{"formula": "ordered Cd0.5Zn0.5Si0.5Ge0.5As2", "sg": "I-4", "xc": "vdW-DF3-opt2", "ΔH_mix relative to CdZnSi2As4 (I-4) and CdZnGe2As4 (I-4) [meV/atom]": 2.316}